Computed values

AuNiS₂ (P2/c) by r²SCAN (remark: without LO-TO splitting) → highest optical phonon frequency at Γ 386 cm^-1
Sn₅STe₄ (R3̄m), biaxial ε∥ = -1%, (101̄0) plane by HSE → calculated E_gap 0.00 eV